Calculated properties

We ran transition-state theory on rev-vdW-DF2//r2SCAN+rVV10 on (cyclopentadienyl)tris(dimethylamido)hafnium adsorbed on a full inhibitor layer of acetylacetone (enol) (bound by Hacac + NH2* → C5H7O2* + NH3; 3.4 per nm²), less one molecule per cell, on amorphous Si3N4 surface with 4.3 NH2 nm⁻² and 4.3 NH nm⁻² (1.16 nm² supercell) (remark: not checked against measurements; one patch of a glass that a learned potential made; the slab has a lower form; with estimated vibrations) and found that its activation energy of non-dissociative desorption at 250 °C (Arrhenius) is 0.67 eV, its common logarithm of k_des in s⁻¹ for the molecularly adsorbed species leaving intact at 150 °C is 11.2 and its common logarithm of k_des in s⁻¹ for the molecularly adsorbed species leaving intact at 250 °C is 12.7.
When thermal ALD of TiAl on Al-terminated γ-TiAl(110) from Ti(N(CH3)2)4, then AlH3(N(CH3)3) (doses: 10 Pa for 2 s then 100 Pa for 10 s, with 5 s purges) is calculated with a mean-field microkinetic model on optB88-vdW//rev-vdW-DF2 (worse than guessing on published processes) (remark: this model missed its lab check; the model has no sink for the precursor's carbon, so any that stays limits growth; some by-products' volatility is assumed; saturation is unsure, as dense layers rebuild the surface; growth, off the film's composition, with solid TiN favoured; the co-reactant alone keeps depositing its own metal), the net number of Al atoms deposited per unit area per cycle at 200 °C is 1.6 atoms/nm² and the net number of Ti atoms deposited per unit area per cycle at 200 °C is 0.54 atoms/nm².
We ran CCSD(T)//ωB97X-D3(BJ) on the dissociative attachment process e + SnHI3 → I⁻ + SnHI2 in the gas phase (remark: not checked against measurements) and found that its thermochemical threshold Eth(0 K) is -0.48 eV.
We ran transition-state theory on ωB97M-V//r2SCAN+rVV10 on the reaction [C4H11O3Si]* + Ru(tmm)(CO)3 → [C4H11O3Si]Ru(tmm)(CO)2* + CO (Ru(tmm)(CO)3 = tricarbonyl(trimethylenemethane)ruthenium) at a full inhibitor layer of butyltrihydroxysilane (bound by Si(nBu)(OH)3 → SiC4H11O3* + H*; 2.8 per nm²) on methylated amorphous SiO2 with 2.8 Si-CH3/nm² and 1.4 OH/nm² (model of SiOCH) (1.45 nm² surface unit cell, gas-phase pressure of 10 Pa) (remark: not checked against measurements; an unconfirmed saddle; one patch of a glass that a learned potential made; the slab may have a lower form; with estimated vibrations) and found that its activation energy of the reaction from the adsorbed state, from the local Arrhenius slope at 250 °C is 1.77 eV, its decadic logarithm of the rate coefficient in s⁻¹ for reaction out of the adsorbed state at 250 °C is -4.0, its base-10 logarithm of the reverse rate coefficient in s⁻¹ at 250 °C is 7.0 and its lg of the reactive collision probability at the surface at 250 °C is -16.1.
When a 6-atom Bi cluster on the bare α-Al2O3(0001) surface (adsorbed without reacting with the surface) is calculated with rev-vdW-DF2 (remark: the same calculation in r2SCAN+rVV10 missed its lab check; the flat form isn't level), the energy of the heaped or upright form less the flat-lying form is -0.47 eV.
We ran RPBE//rev-vdW-DF2 on the reaction SiCl3N(C(CH3)(NCH(CH3)2))(CH(CH3)2)* → SiCl2N(C(CH3)(NCH(CH3)2))(CH(CH3)2)* + Cl* on Si-terminated NiSi2(111) (remark: not checked against measurements; a lower, chelated state may have been missed) and found that its energy of reaction with all species adsorbed separately is -0.46 eV.
When H diffusion into the Ni/Si-terminated NiSi(111) surface (axes b < a < c, 1.3 H atoms/nm², from its most stable site up to 2.15 Å deep to that 2.15 to 4.3 Å deep, no tunneling) is calculated with RPBE + harmonic transition-state theory on rescaled rev-vdW-DF2 geometries and vibrations (remark: not checked against measurements), the decimal logarithm of the rate constant k in reciprocal seconds at 200 °C is 8.9, the decimal logarithm of the rate constant k in reciprocal seconds at 300 °C is 9.7 and the decimal logarithm of the rate constant k in reciprocal seconds at 400 °C is 10.2.
We ran PBEsol ΔSCF on HSE06 geometries on an O atom (bonded to 2 Si at 1.61 to 1.68 Å with an angle of 150°; 2.5 Å from the defect's centre; 0.1 Å into the Si0.75Ge0.25 from the interface) at interstitial H (charge +1; 1.0 Å into the Si0.75Ge0.25 from the interface) in a stack of SiO2/Si0.75Ge0.25(001) strained to Si (remark: atoms' shifts narrowly missed their lab check; one small model of the interface; the alloy is an ordered stand-in; includes this model's interface dipole) and found that its O 1s chemical shift from the average binding energy in the bulk-like region of the amorphous SiO2 in the absence of the defect is -0.41 eV, its oxygen 1s chemical shift excluding final-state screening, referred to the average photoemission line inside the amorphous SiO2 film without the defect is 1.03 eV and its screening contribution to the O 1s binding-energy shift with respect to the average inside the a-SiO2 without the defect is -1.44 eV.
We ran ωB97M-V without VV10//ωB97X-D3(BJ) on gaseous InBr3(thf) (name: tribromo(tetrahydrofuran)indium) (remark: not checked against measurements) and found that its average static electronic dipole polarizability is 22.4 Å³.
When the reaction NH2* → NH* + H* on Si-terminated C54-TiSi2(111) is calculated with r2SCAN+rVV10//rev-vdW-DF2 (remark: not checked against measurements), the energy of reaction with all species adsorbed separately is 0.09 eV.
When Mg_Al at the Σ5 (210)[001] STGB in L1₂ Al3Sc (substitutional at the most open Al site, one solute per 1.12 nm²) is calculated with r2SCAN (remark: not checked against measurements), the E_seg relative to a substitutional site in bulk Al3Sc (negative if bound) is -0.11 eV.
When interstitial Mg in ScAl7N8 (space group Cm) (an ordered alloy) is calculated with DD-RSH-CAM (remark: this charge state isn't settled), the dNN(Mg–N) at q = +2 is 2.00 Å, the dNN(Mg–N) at q = +1 is 2.03 Å, the dNN(Mg–N) at q = 0 is 2.00 Å, the dNN(Mg–N) at q = -1 is 1.98 Å and the dNN(Mg–N) at q = -2 is 1.97 Å.
When polar orthorhombic (Pca21) Hf0.25Zr0.75O2 with uncompensated vacancies on 4.69% of the O sites (stress-free, one quasi-random Zr24Hf8O61 cell) is calculated with r2SCAN (remark: not checked against measurements), the orientationally averaged static dielectric constant, clamped cell is 24.6, the mean optical dielectric constant is 5.61, the static relative permittivity εr along the long axis a at constant strain is 21.7, the static relative permittivity εr along the b axis at constant strain is 26.4 and the static k value along the polar c axis at fixed strain is 25.8.
When a surface Zr atom (bonded to 6 O, and to C of the adsorbate; 1.5 Å below the adsorbate-free surface's top heavy atom) beside intact adsorbed HfCp(NMe2)3 on clean (-111)-oriented monoclinic ZrO2 surface (surface coverage 0.75 nm⁻²) is calculated with r2SCAN ΔSCF on r2SCAN+rVV10 geometries (remark: its lab check passed, but had no case like this; less sure for a transition metal in a compound), the ΔBE(Zr 3d5/2) vs. the substrate peak is -0.03 eV, the initial-state contribution to the substrate-referenced zirconium 3d5/2 binding-energy shift is -0.03 eV and the ΔBE_final(Zr 3d5/2) vs. substrate peak is 0.00 eV.
We ran scalar-relativistic Hartree-Fock on an isolated neutral Cr–Sr atom pair (lowest-lying state found, central collision (b = 0), energy in the centre-of-mass frame) (remark: not checked against measurements) and found that its r_min at 1 eV is 2.691 Å, its r_min at 3 eV is 2.199 Å, its r_min at 10 eV is 1.726 Å, its r_min at 30 eV is 1.378 Å, its r_min at 100 eV is 1.057 Å and its r_min at 300 eV is 0.812 Å.
When Y-doped SrTiO3 perovskite with 1 Y on Ti sites and 1 interstitial hydrogen per 8 f.u. (most stable configuration found, fully relaxed, P1 symmetry, pseudocubic a ≤ b ≤ c, clamped single-domain values at 0 K) is calculated with LDA (remark: the same calculation in r2SCAN+rVV10 missed its lab check; the cell is polar, so this may be a frozen ferroelectric's response; omits the quantum motion that keeps real SrTiO3 non-polar), the smallest eigenvalue of the static dielectric tensor is 43.3, the second-largest eigenvalue of the total (electronic + ionic) dielectric tensor is 67.1 and the largest principal static dielectric constant is 79.4.
When an O vacancy in amorphous In-Ga oxide (In:Ga = 1:5) (Fermi level at the conduction band minimum, against ½O2) is calculated with r2SCAN (remark: a learned potential made the glass; not checked against measurements), the standard deviation of the formation energy over sites, charge state +2 is 0.75 eV and the standard deviation of the formation energy over sites, charge state 0 is 0.33 eV.
We ran r2SCAN-D4//ωB97X-D3(BJ) on the gas-phase dissociation Bi(OMe)3 → Bi(OMe)2 + OCH3 (remark: not checked against measurements) and found that its 0 K bond dissociation energy is 2.61 eV.
We ran HSE06 on Bi-doped polar orthorhombic ZrO2 (Pca2₁) with Bi on 6.25% of cation sites and charge-compensating vacancies on 1.56% of O sites (zero external stress, random alloy modelled by one Zr30Bi2O63 SQS) (remark: not checked against measurements) and found that its mean optical dielectric constant is 4.76.
We ran HSE06 on interstitial oxygen in amorphous InGaZnO4 quenched at 270 K/ps (at a site where it rests at charge 0 as a peroxide ion, with O bonded to In at 2.18 Å, In at 2.21 Å, and O bonded to In at 2.11 Å) (remark: a learned potential made the glass; not checked against measurements, and a related check on crystals missed; the RPA puts such levels lower in energy; one site in one model) and found that its Ec − ε(0/2−) is 0.88 eV.
We ran ωB97M-V/C-PCM//B3LYP-D4 on Ge–O bond cleavage in GeH2(GeH3)–OH (germanium cluster model) by HF in aqueous solution (3 additional explicit water molecules, 1 M etchant, associative mechanism) (remark: this method missed its lab check; no saddle was found, so a constrained structure stands in for it) and found that its Gibbs free energy change ΔG on going from the separated reactants to the second TS (Ge–O scission) at 25 °C is 22.1 kJ mol⁻¹.
When the gallium vacancy in monoclinic Ga2O3 (charge +1, spin 1, on the Ga site with 4 O at a mean 1.84 Å, about C1 symmetry, nucleus: O with 1 O at 1.31 Å and 1 Ga at 1.99 Å, 5.6 Å from the atom with the most spin) is calculated with r2SCAN on HSE06 geometries (remark: a lower, rearranged state exists; the state is in doubt), the ¹⁷O quadrupolar coupling constant CQ is -13.7 MHz and the net spin within the atom's Voronoi cell is 0.388 electrons.
When a fluorine-on-arsenic substitution in cubic BAs (space group F-43m) (neutral charge state, relaxed off-site F, defect density 1e20 cm^-3) is calculated with r2SCAN + T-matrix and Boltzmann transport (remark: this method missed its lab check), the lattice thermal conductivity suppression (1 − κL/κL,0) at room temperature is 93 % and the increase in thermal resistivity at room temperature is 9.5 m K/kW.
We ran RPBE//rev-vdW-DF2 on Mo((CH3)3CN) adsorbed on Si-terminated hexagonal MoSi2(10-11) (remark: the same calculation in rev-vdW-DF2 missed its lab check) and found that its energy of formation from Mo(s), CH4(g), NH3(g) and H2(g) is 3.86 eV.
When a fluorine-on-oxygen substitution in monoclinic HfO2 (lowest-energy structure taken separately for each charge) is calculated with HSE06 (remark: not checked against measurements), the lowest principal value of the elastic dipole tensor for q = +1, EF = E_VBM (positive = expansive) is -3.0 eV, the elastic dipole tensor, middle principal component, q = +1, EF at VBM, positive if the defect expands the lattice is 1.9 eV and the elastic dipole tensor, max. principal value (q = +1, EF at VBM, > 0 for expansion) is 3.1 eV.
We ran optB88-vdW//PBE0-D3(BJ) on the gas-phase reaction Mo(PhMe)2 → Mo(cyclo[C(CH2)CHCHCHCHCH])(PhMe) + H (remark: not checked against measurements) and found that its molar reaction enthalpy at 298 K is 352.0 kJ mol⁻¹.
We ran r2SCAN+rVV10 on ZnEt2 adsorbed on AlN(0001), with NH2 on three in four of the top Al atoms and NH3 on the rest (coverage 1.00 × 10¹⁴ cm⁻², molecular state) (remark: not checked against measurements; the slab has an unscreened polarization field) and found that its adsorption energy, defined as E(adsorbate/surface) − E(surface) − E(free adsorbate) is -0.59 eV.
We ran PBEsol ΔSCF on HSE06 geometries on a Ge atom (bonded to 4 Ge at 2.39 to 2.44 Å; 3.3 Å into the Si0.5Ge0.5 from the Si0.5Ge0.5/SiO2 interface at the channel's upper face) in a stack of HfO2/SiO2 dielectric stack on the (001) surface of Si0.5Ge0.5 constrained in plane to the Si lattice constant (remark: atoms' shifts narrowly missed their lab check; one small model of the interface; the alloy is an ordered stand-in) and found that its germanium 2p binding energy minus its average over the interior of the Si0.5Ge0.5 is -0.03 eV, its initial-state contribution to the Ge 2p core-level shift relative to the mean line inside the Si0.5Ge0.5 is -0.03 eV and its final-state screening component of the Ge 2p XPS shift from the mean line in the bulk-like region of the Si0.5Ge0.5 is 0.00 eV.
When wurtzite GaN doped with 16.7% Lu on the cation sites ((0001)-oriented film at -2% biaxial strain, single Ga40Lu8N48 special quasirandom structure, monodomain) is calculated with r2SCAN (remark: not checked against measurements), the e33 is 0.74 C/m², the e31 is -0.59 C/m², the e15 is -0.40 C/m² and the clamped-film piezoelectric coefficient e31,f is -0.85 C/m².
When gaseous V(NMe2) (name: (dimethylamido)vanadium) is calculated with ωB97X-D3(BJ), the E_ZPE is 2.214 eV.
We ran ωB97M-V without VV10//ωB97X-D3(BJ) on gaseous SF3 (name: sulfur trifluoride) and found that its molecular dipole moment is 0.72 D.
When intermediate 1 in the scission of the Si-O bond of SiO2 (cluster model Si(OSiH3)F2-OSiH3) by HF in an aqueous medium (3 further explicit waters, etchant at 1 mol/L, associative path; at this point: adduct) is calculated with B3LYP-D4/C-PCM, the d(Si–O) for the bond to the leaving group is 1.671 Å.